Simulation summary

- HfTiNi2 in P21/m, (100) surface, 9.5 Å film: r2SCAN+rVV10 surface energy 2.1 J/m²
- CSi7Sn8 in P1, no. 1, neutral V_Sn defect (site 2 of 8), 32-atom host supercell: DFT-LDA density of states within about 0.4 eV of the Fermi level 0.255 states/eV per atom
- Cd5SSeTe3 in Cm, no. 8, (010) surface, slab thickness = 4.4 Å: HSE06 hybrid DFT surface energy 0.2 J/m²
- Ge8Si3Sn3 in P1, no. 1, In_Si defect (next to 4 Ge), substitution level 1/6: SG4 (remark: doubtful: it includes the strain energy of another functional's geometry) substitution energy 0.3 eV